Calculated properties

| formula | space group | system | functional | remark | result |
|---|---|---|---|---|---|
| the aqueous cleavage of the Y-O bond of Y(OH)2(H2O)-OSi(OH)3 (a cluster model of a silicate of Y) by F⁻ | - | 3 further explicit waters, etchant at 1 mol/L, a path on which the metal first binds the new group | ωB97M-V/C-PCM//B3LYP-D4 | this method missed its lab check; the change with temperature is unreliable; rough, as its top isn't a saddle; the metal has fewer neighbors than in many solids, so may react far more easily than its film; the metal may hold too few waters; ωB97M-V's barriers on metals are below measured ones; forms with a further bridge, which can be much lower, were left out | log10 k (Eyring, per bond, k in s⁻¹, 80 °C, 1 M etchant) 3.5 |
| clean copper (111) surface | - | ordered monolayer of the carboxylic acid C12H24O2 (R-COOH → RCOO* + ½ H2, R = undecyl), 4.55 molecules/nm², 1 per cell | optB88-vdW on rev-vdW-DF2 geometries | not checked against measurements | SAM formation energy per molecule vs the unfunctionalized surface and gas-phase precursor (negative if exothermic) -1.96 eV |
| aqueous conversion of [ScCl(H2O)7]²⁺ (square antiprismatic, singlet) to [ScCl(H2O)6]²⁺ (pentagonal bipyramidal, singlet) | - | balanced with H2O(l) | PBE0-D3(BJ)/SMD//B3LYP-D4 with no outer waters | not checked against measurements | standard Gibbs energy change at 25 °C -13.1 kJ mol⁻¹ |
| adsorbed BBB on Si-terminated tetragonal MoSi2(112) | - | - | optB88-vdW//rev-vdW-DF2 | the same calculation in rev-vdW-DF2 missed its lab check | energy of formation from BH3(g) and H2(g) -1.54 eV |
| rutile SnO2 | - | hydrogen interstitial, charge +1, atom: Sn with 6 O at 2.02 to 2.21 Å, 2.6 Å from the defect | r²SCAN ΔSCF | such values missed their lab check, which had only other elements | Sn 3d XPS chemical shift relative to the defect-free host 0.62 eV; Sn 3d BE shift due to initial-state effects, relative to the perfect lattice 0.63 eV; screening contribution to the Sn 3d binding-energy shift with respect to the pristine crystal -0.01 eV |
| Ti in place of one Rh atom 2.2 Å below the Rh(111) surface | - | - | BEEF-vdW on rescaled rev-vdW-DF2 geometries | the same calculation in rev-vdW-DF2 missed its lab check on pure metals | substitution energy of Ti for Rh relative to bulk Ti and bulk Rh -2.89 eV; segregation energy ΔE_seg referenced to a like site 4.3 Å beneath the surface (negative values favour this site) -0.54 eV |
| non-crystalline HfO2 with 6.7 surface OH groups per square nanometer | - | reaction [C6H6N]* + MoO2Cl2 → Cl* + [C6H6N]MoO2Cl at a full inhibitor layer of aniline (bound by aniline + OH* → C6H6N* + H2O; 4.2 per nm²), cell footprint 1.19 nm² | HSE06-D3(BJ)//r²SCAN+rVV10 | not checked against measurements; an unconfirmed saddle; one patch of a glass that a learned potential made | saddle-point energy relative to the isolated reactants 0.25 eV; ΔE‡ (from the adsorbed state) 0.83 eV |
| ZrHfO4 | Cmmm, no. 65 | aluminum atom occupying a hafnium lattice site | DD-RSH-CAM | this charge state isn't settled | nearest-neighbor Al-O distance (charge state -1) 1.99 Å; Δr(Al) from the lattice site, q = -1 0.01 Å |
| NH* dissociation to H* and N* on the Al/Ni-terminated NiAl(110) surface | - | - | harmonic transition-state theory on r²SCAN+rVV10//rev-vdW-DF2 | the same calculation in rev-vdW-DF2 missed its lab check on barriers | log10(kf/s⁻¹) at 200 °C -3.9; log10(kf/s⁻¹) at 300 °C -0.8; log10(kf/s⁻¹) at 400 °C 1.3; log10 of the backward rate constant in site⁻¹ s⁻¹ at 300 °C and unit coverages 0.7 |
| Pt2B | P63/mmc, no. 194 | at the r2SCAN equilibrium geometry | LAK | the lattice has imaginary phonons at 295 K in one or more functionals | average carrier speed at the Fermi level 6.40 ×10⁵ m/s |
| O-deficient Ge-doped monoclinic Hf0.5Zr0.5O2 (P21/c), 6.25% of cations replaced by Ge and 3.12% of O sites vacant without charge compensation | - | 0 GPa, Hf15Zr15Ge2O62 quasirandom supercell, single configuration | r²SCAN+rVV10 | - | monoclinic angle β 98.7 °; cell volume normalised by the number of cation sites 34.77 Å3 |
| epitaxial Ni film lattice-matched in plane to the bare TiN(100) substrate | - | - | rev-vdW-DF2 | the same calculation in r2SCAN+rVV10 missed its lab check on wetting; the program warned about an electronic state | monolayer binding energy per adatom, relative to atoms in vacuum, for the first ML (> 0 if bound) 3.83 eV |
| In-Ga-Zn oxide (amorphous, 2:1:1 metal atomic ratio) | - | Ga atom (bonded to 5 O; to 4 O without the defect; 3.51 Å from the defect) at an O vacancy holding one H (charge +1; as H on metal; the missing O was bonded to 1 Ga and 2 Zn; nearest metals Ga at 1.9 Å, Zn at 2.0 Å, Zn at 2.8 Å, Zn at 3.0 Å and Zn at 3.3 Å) | HSE06 on r²SCAN geometries | such values missed their lab check; a learned potential made the glass; the sign means little, as η is near 1 | ⁷¹Ga C_Q 13.4 MHz |
| Si | - | complex of the nitrogen interstitial and carbon on a lattice site, charge +1, Cs symmetry, local vibrational mode: the 5th highest of 5 | r2SCAN | - | proportion of the vibrational mode's kinetic energy localised on the carbon of the defect 0.72; mode KE fraction on one Si at 2.02 Å from defect C (higher of 2 values) 0.09; lesser of the fractional contributions to the mode kinetic energy from the 2 Si neighbours 2.02 Å away from the C of the defect 0.08; kinetic energy fraction of the mode localized on a Si neighbor at 2.05 Å from the defect C 0.04; vibration angle of the defect's C atom from a ⟨110⟩ direction 1 ° |
| the aqueous cleavage of the Hf-O bond of Hf(OH)2F-OHf(OH)3 (a cluster model of HfO2) by OH⁻ | - | 3 further explicit waters, etchant at 1 mol/L, hydrolysis | r²SCAN-D4/SMD//B3LYP-D4 | this method missed its lab check; the metal has fewer neighbors than in many solids, so may react far more easily than its film; the metal may hold too few waters; ωB97M-V's barriers on metals are below measured ones; forms with a further bridge, which can be much lower, were left out | Gibbs free energy barrier at 25 °C (largest rise from the reactants or any preceding minimum) 51.6 kJ mol⁻¹; log10 k (Eyring, per bond, k in s⁻¹, 25 °C, 1 M etchant) 3.7 |
| loss of Cl⁺ from gas-phase BHCl2⁺ leaving neutral BHCl | - | - | ωB97M-V//ωB97X-D3(BJ) | not checked against measurements | fragmentation energy at 0 K 6.97 eV |
| gas-phase reaction RuF6 + SiH4 → RuHF5 + SiH3F | - | - | ωB97M(2)//PBE0-D3(BJ) | not checked against measurements; a species has a lower, rearranged form | enthalpy of reaction at 298 K -135.5 kJ mol⁻¹ |
| a-Si3N4 slab terminated by NH2 (4.3 nm⁻²) and NH (4.3 nm⁻²) | - | reaction Mo(C6H6)2 → Mo(C6H6)* + C6H6 at a full inhibitor layer of acetylacetone (enol) (bound by Hacac + NH2* → C5H7O2* + NH3; 3.4 per nm²), less one molecule per cell,, in-plane cell area 1.16 nm², pressure of the gas 10 Pa | transition-state theory on rev-vdW-DF2//r²SCAN+rVV10 | not checked against measurements; a structure isn't fully relaxed; an unconfirmed saddle; an upper limit; assumes that the by-product leaves freely; its edge-sharing tetrahedra may be unusually reactive; one patch of a glass that a learned potential made; the final products' energy is unknown; the slab has a lower form; with estimated vibrations | base-10 logarithm of the per-site net rate in s⁻¹ at 150 °C, assuming no competing reactions -22.0; base-10 logarithm of the per-site net rate in s⁻¹ at 250 °C, assuming no competing reactions -17.8; base-10 logarithm of the per-site net rate in s⁻¹ at 350 °C, assuming no competing reactions -15.0 |
| methylated amorphous SiO2 (a model of SiOCH), with 2.8 Si-CH3 and 1.4 OH per nm², carrying the product of O-H* + RuCp2 → O-Ru(C5H5)* + CpH | - | reaction Ru(C5H5)* + H2 → RuH* + CpH, in-plane cell area 1.45 nm², pressure of the gas 10 Pa | transition-state theory on optB88-vdW//r²SCAN+rVV10 | not checked against measurements; a lower path may exist; a spin crossing wasn't calculated; its electronic state is in doubt; one patch of a glass that a learned potential made; the product can fall back, so it assumes a further step that takes 1 s; the slab may have a lower form; with estimated vibrations | base-10 logarithm of the per-site net rate in s⁻¹ at 150 °C, assuming no competing reactions -11.1; base-10 logarithm of the per-site net rate in s⁻¹ at 250 °C, assuming no competing reactions -11.1; base-10 logarithm of the per-site net rate in s⁻¹ at 350 °C, assuming no competing reactions -11.2; base-10 logarithm of the per-site net rate in s⁻¹ at 450 °C, assuming no competing reactions -11.2 |
| detachment of acac from BH2 in BH2OC(CH3)(CHC(CH3)(O))* on Co(0001), with both fragments remaining adsorbed | - | acac: acetylacetonate | harmonic transition-state theory on optB88-vdW//rev-vdW-DF2 | the same calculation in rev-vdW-DF2 missed its lab check on barriers | log10(kf/s⁻¹) at 200 °C 4.9; log10(kf/s⁻¹) at 300 °C 6.4; log10(kf/s⁻¹) at 400 °C 7.4; log10 of the backward rate constant in site⁻¹ s⁻¹ at 300 °C and unit coverages 8.3; log10 of the reaction probability per gas-surface collision at 300 °C -0.1 |
| amorphous InGaZnO4 of low density (4.75 g/cm³) | - | In atom (bonded to 4 O; to 5 O without the defect; 2.44 Å from the defect) at an O vacancy holding two H (charge 0; as two H on metals; the missing O was bonded to 2 In and 1 Ga; nearest metals Ga at 1.7 Å, In at 2.0 Å, In at 2.4 Å, Ga at 3.3 Å and Zn at 3.8 Å) | r2SCAN | such values missed their lab check, which had only other elements; a learned potential made the glass | QCC C_Q for In-115 -408 MHz; EFG tensor asymmetry 0.80 |
| Pt(MeCp)Me3 adsorbed on bare MgO(100) | - | adsorbed as the whole molecule, 0.71 per square nanometre | RPBE-D3//r²SCAN+rVV10 | not checked against measurements | E_ads (negative for stable adsorption) -1.04 eV |
| thermal ALD of molybdenum films on Mo(321) from MoO2Cl2, with NH3 as the second reactant | - | doses: 10 Pa for 2 s then 100 Pa for 10 s, with 5 s purges | a mean-field microkinetic model on r²SCAN+rVV10//rev-vdW-DF2 (worse than guessing on published processes) | this model missed its lab check; every site acts as a step edge in the model; saturation is unsure, as dense layers rebuild the surface; no growth of Mo, with solid MoN favoured; that may be false, as this functional puts deposition too far uphill | net Mo gain per ALD cycle at a substrate temperature of 100 °C 0.00 atoms/nm² |
| glassy HfF4 | - | reaction Hf(acac)2* + 2 F* → Hf vacancy + HfF2(acac)2(g) at a top Hf atom (originally bonded to 6 F), simulation cell with a 1.39 nm² cross-section parallel to the surface | r²SCAN+rVV10 | not checked against measurements; a state may be metastable; one site of one small amorphous model | energy cost of releasing the etch product from the surface into the gas phase 3.63 eV |